Si dangling bond backed by two Si and one O near the SiO2/Si0.75Ge0.25(001) interface, with the Si0.75Ge0.25 strained to Si, 0.7 Å into the Si0.75Ge0.25 from interface 2, total charge 0, reaction: Si• + H2 → Si-H + H | HISS (remark: one path at one site in one model; the released atom ends up bonded, not free; the same calculation in HSE06 missed its lab check) | initial-state energy relative to the isolated neutral dangling bond and gas-phase H2: 0.56 eV | saddle-point energy relative to the neutral dangling bond and H2 at infinite separation: 1.18 eV | EFS relative to neutral DB + H2(g): 0.57 eV | reaction energy referenced to isolated reactants, with the products fully separated: 1.13 eV
an N dangling bond (backed by three Ga) near the interface of Si3N4 on the polar faces of GaN, 0.8 Å into the GaN from interface 2, the N face, (000-1), of GaN against Si3N4, total charge 0, reaction: N• + H2 → N-H + H | LC-ωPBE (remark: one path at one site in one model; the released atom ends up bonded, not free; the reactants have a lower arrangement; not checked against measurements) | initial-state energy relative to the isolated neutral dangling bond and gas-phase H2: 0.29 eV
•C≡Si_3 centre near the polar-face 4H-SiC/SiO2 interface, 0.8 Å into the 4H-SiC from interface 2, the C face, (000-1), of 4H-SiC against SiO2, total charge 0, reaction: C• + H2 → C-H + H | LC-ωPBE (remark: one path at one site in one model; the H2 is bound to the site; the released atom ends up bonded, not free; the same calculation in HSE06 missed its lab check) | initial-state energy relative to the isolated neutral dangling bond and gas-phase H2: 1.19 eV | EFS relative to neutral DB + H2(g): 0.07 eV | reaction energy referenced to isolated reactants, with the products fully separated: 0.09 eV
near-interface Ga dangling bond with three N back-bonds at SiO2 on both polar faces of Al0.25Ga0.75N, 0.6 Å into the Al0.25Ga0.75N from interface 1, the metal face, (0001), of Al0.25Ga0.75N against SiO2, total charge 0, reaction: Ga• + H2 → Ga-H + H | r²SCAN+rVV10 (remark: one path at one site in one model; the H2 is bound to the site; the released atom ends up bonded, not free; not checked against measurements) | initial-state energy relative to the isolated neutral dangling bond and gas-phase H2: -0.36 eV | saddle-point energy relative to the neutral dangling bond and H2 at infinite separation: 0.63 eV | EFS relative to neutral DB + H2(g): -0.18 eV | reaction energy referenced to isolated reactants, with the products fully separated: 1.28 eV
SiO2 on a Si(001) substrate, Si dangling bond (backed by three Si, a model of the Pb1 centre) near the interface, 0.6 Å into the Si from interface 2, total charge 0, reaction: Si• + H2 → Si-H + H | HSE06 hybrid DFT (remark: one path at one site in one model; this method missed its lab check) | initial-state energy relative to the isolated neutral dangling bond and gas-phase H2: 0.16 eV | saddle-point energy relative to the neutral dangling bond and H2 at infinite separation: 1.19 eV | reaction energy referenced to isolated reactants, with the products fully separated: 1.05 eV
a Ge dangling bond (backed by two Si and one Ge) near the interface of SiO2 on relaxed Si0.25Ge0.75(001), 0.9 Å into the Si0.25Ge0.75 from interface 1, total charge 0, reaction: Ge• + H2 → Ge-H + H | HISS (remark: one path at one site in one model; the released atom ends up bonded, not free; the same calculation in HSE06 missed its lab check) | initial-state energy relative to the isolated neutral dangling bond and gas-phase H2: 0.03 eV | saddle-point energy relative to the neutral dangling bond and H2 at infinite separation: 0.92 eV | reaction energy referenced to isolated reactants, with the products fully separated: 1.20 eV
near-interface Ge dangling bond with three Ge back-bonds at GeO2/Ge(001) in model 2, 2.3 Å into the Ge from interface 1, total charge 0, reaction: Ge• + H2 → Ge-H + H | LC-ωPBE (remark: one path at one site in one model; the released atom ends up bonded, not free; not checked against measurements) | initial-state energy relative to the isolated neutral dangling bond and gas-phase H2: 0.12 eV | saddle-point energy relative to the neutral dangling bond and H2 at infinite separation: 1.41 eV | reaction energy referenced to isolated reactants, with the products fully separated: 1.18 eV
Si dangling-bond defect with one Si-O and two Si-Si back bonds near the interface between the HfO2/SiO2 gate dielectric and Si(001) (model 2), 0.5 Å into the Si from interface 4, the lower (001) face of Si against SiO2, total charge 0, reaction: Si• + H2 → Si-H + H | RPBE (remark: one path at one site in one model; the released atom ends up bonded, not free; the same calculation in HSE06 missed its lab check) | initial-state energy relative to the isolated neutral dangling bond and gas-phase H2: 0.10 eV | saddle-point energy relative to the neutral dangling bond and H2 at infinite separation: 1.05 eV | EFS relative to neutral DB + H2(g): 0.15 eV | reaction energy referenced to isolated reactants, with the products fully separated: 1.08 eV